DFT results

At the PBEsol level, the (100) surface of Mg2SnSiN4 (I-4) (7.1 Å film) shows a mean distance to the nearest neighbour of 1.855 Å, a distance between the film's outermost nuclei of 6.347 Å and a shortest distance between two atoms of 1.709 Å.
At the PBEsol level, a (010) slab of Al3 Hf1 Ni3 Zr2 (Amm2) (d_slab = 5.9 Å) shows a mean distance to the nearest neighbour of 2.513 Å, a distance between the film's outermost nuclei of 4.529 Å and a shortest distance between two atoms of 2.409 Å.
According to r2SCAN, a (11-20) slab of Pt1 Ru1 (P-6m2) (d_slab = 8.2 Å) has a mean distance to the nearest neighbour of 2.581 Å, a distance between the film's outermost nuclei of 6.774 Å and a shortest distance between two atoms of 2.477 Å.
At the PBE+D3(BJ) level, a two-dimensional (2D) nanosheet of 1T-SnSSe (4 ML) shows a mean distance to the nearest neighbour of 2.639 Å, a height between the outermost atoms of 20.89 Å and a mean spacing of the layers of 5.939 Å.
At the PBE+D3(BJ) level, a two-dimensional (2D) nanosheet of bulk Janus 3R-MoSSe (2 ML) shows a mean distance to the nearest neighbour of 2.446 Å, a height between the outermost atoms of 9.400 Å and a mean spacing of the layers of 6.160 Å.
According to PBEsol, the (11-20) surface of MgScGaO4 (R3m) (8.2 Å film) has a mean distance to the nearest neighbour of 1.933 Å, a distance between the film's outermost nuclei of 6.932 Å and a shortest distance between two atoms of 1.830 Å.
At the PBEsol level, a (001) slab of scheelite-type PbWO4 (d_slab = 11.9 Å) shows a mean distance to the nearest neighbour of 1.918 Å, a distance between the film's outermost nuclei of 10.64 Å and a shortest distance between two atoms of 1.760 Å.
At the PBE level, a (101) slab of Co2 Ni1 Si6 (I4/mmm) (d_slab = 3.7 Å) shows a mean distance to the nearest neighbour of 2.304 Å, a distance between the film's outermost nuclei of 2.871 Å and a shortest distance between two atoms of 2.284 Å.
According to PBE, a (100) slab of rutile VO2 (d_slab = 6.9 Å) has a mean distance to the nearest neighbour of 1.845 Å, a distance between the film's outermost nuclei of 6.551 Å and a shortest distance between two atoms of 1.790 Å.
According to r2SCAN, the (010) surface of Ta2O5 (Cmmm) (6.5 Å film) has a mean distance to the nearest neighbour of 1.927 Å, a distance between the film's outermost nuclei of 4.529 Å and a shortest distance between two atoms of 1.881 Å.
At the rVV10 level, a two-dimensional (2D) nanosheet of B1 N1 (P-6m2) (2 ML) shows a mean distance to the nearest neighbour of 1.454 Å, a height between the outermost atoms of 3.353 Å and a mean spacing of the layers of 3.353 Å.
At the r2SCAN level, a (001) slab of S2 Sn1 (Fd-3m) (d_slab = 10.5 Å) shows a mean distance to the nearest neighbour of 2.525 Å, a distance between the film's outermost nuclei of 8.311 Å and a shortest distance between two atoms of 2.466 Å.
At the PBE level, the (100) surface of Fe3Co2Ni (Cmmm) (5.8 Å film) shows a mean distance to the nearest neighbour of 2.427 Å, a distance between the film's outermost nuclei of 4.006 Å and a shortest distance between two atoms of 2.398 Å.
According to PBEsol, the (100) surface of LaIrSi3 (I4mm) (8.5 Å film) has a mean distance to the nearest neighbour of 2.511 Å, a distance between the film's outermost nuclei of 6.438 Å and a shortest distance between two atoms of 2.304 Å.
At the PBE+D3(BJ) level, a sheet of Al2TeSe (R3m) (1 layer) shows a mean distance to the nearest neighbour of 2.551 Å, a height between the outermost atoms of 5.023 Å and a lattice constant a of 3.901 Å.
At the PBEsol level, a (11-20) slab of As1 Ni2 P1 (P-6m2) (d_slab = 3.5 Å) shows a mean distance to the nearest neighbour of 2.215 Å, a distance between the film's outermost nuclei of 2.448 Å and a shortest distance between two atoms of 2.185 Å.
According to PBE+D3(BJ), a two-dimensional (2D) nanosheet of Hf1 S2 Se2 Sn1 (Cm) (number of layers: 1) has a mean distance to the nearest neighbour of 2.581 Å, a height between the outermost atoms of 3.115 Å, a lattice constant a of 3.661 Å and a lattice constant b of 6.557 Å.
According to LDA, a (0001) slab of Co2 Mn1 (P-3m1) (d_slab = 17.6 Å) (remark: doubtful) has a mean distance to the nearest neighbour of 2.362 Å, a distance between the film's outermost nuclei of 15.56 Å and a shortest distance between two atoms of 2.336 Å.
According to PBE, a (11-20) slab of γ-MoC (d_slab = 7.3 Å) has a mean distance to the nearest neighbour of 2.117 Å, a distance between the film's outermost nuclei of 5.639 Å and a shortest distance between two atoms of 2.033 Å.
According to PBE, a (110) thin film of Ga1 Sb1 (about 11 Å thick, with phosphorus in place of the outermost antimony) has a mean distance to the nearest neighbour of 2.533 Å, a height between the outermost atoms of 8.511 Å and a distance from a replaced site to the nearest atom of the rest of the film of 2.384 Å.
At the r2SCAN level, the (11-20) surface of ZrNbC2 (R-3m) (9.6 Å film) shows a mean distance to the nearest neighbour of 2.165 Å, a distance between the film's outermost nuclei of 8.021 Å and a shortest distance between two atoms of 2.067 Å.
According to PBEsol, a (100) slab of Hf1 Ni2 Si2 (I4/mmm) (d_slab = 3.7 Å) has a mean distance to the nearest neighbour of 2.311 Å, a distance between the film's outermost nuclei of 2.380 Å and a shortest distance between two atoms of 2.219 Å.
At the PBEsol level, a (110) slab of Al1 Co1 Mn1 Si1 (F-43m) (d_slab = 5.9 Å) (remark: doubtful) shows a mean distance to the nearest neighbour of 2.379 Å, a distance between the film's outermost nuclei of 4.427 Å and a shortest distance between two atoms of 2.336 Å.
According to PBE, a (0001) slab of hexagonal close-packed Rh (d_slab = 8.8 Å) has a mean distance to the nearest neighbour of 2.682 Å, a distance between the film's outermost nuclei of 6.525 Å and a shortest distance between two atoms of 2.682 Å.
According to PBEsol, the (100) surface of Cs2LiVS4 (Fddd) (5.8 Å film) has a mean distance to the nearest neighbour of 2.463 Å, a distance between the film's outermost nuclei of 7.177 Å and a shortest distance between two atoms of 2.072 Å.
According to PBEsol, the (100) surface of Ni2MnGa (I4/mmm) (7.5 Å film) has a mean distance to the nearest neighbour of 2.443 Å, a distance between the film's outermost nuclei of 5.791 Å and a shortest distance between two atoms of 2.368 Å.
At the PBE+D3(BJ) level, a two-dimensional (2D) nanosheet of Sb4 Se3 Te3 (Cm) (2 ML) shows a mean distance to the nearest neighbour of 2.883 Å, a height between the outermost atoms of 17.10 Å and a mean spacing of the layers of 9.751 Å.
At the PBEsol level, a (010) slab of Cu1 Ga1 S1 Se1 (Cc) (d_slab = 11.5 Å) shows a mean distance to the nearest neighbour of 2.279 Å, a distance between the film's outermost nuclei of 10.21 Å and a shortest distance between two atoms of 2.180 Å.
At the LDA level, a (0001) slab of α-Bi (d_slab = 11.5 Å) shows a mean distance to the nearest neighbour of 3.048 Å, a distance between the film's outermost nuclei of 9.359 Å and a shortest distance between two atoms of 3.047 Å.
At the LDA level, the (110) surface of anatase-type ZrO2 (I41/amd) (7.0 Å film) shows a mean distance to the nearest neighbour of 1.969 Å, a distance between the film's outermost nuclei of 5.766 Å and a shortest distance between two atoms of 1.906 Å.
According to PBE, a (001) slab of Au2 Pd1 (I4/mmm) (d_slab = 5.9 Å) has a mean distance to the nearest neighbour of 2.827 Å, a distance between the film's outermost nuclei of 3.820 Å and a shortest distance between two atoms of 2.827 Å.
At the PBE level, a (010) slab of Ga1 In1 Sb2 (Cm) (d_slab = 5.8 Å) shows a mean distance to the nearest neighbour of 2.938 Å, a distance between the film's outermost nuclei of 3.590 Å and a shortest distance between two atoms of 2.884 Å.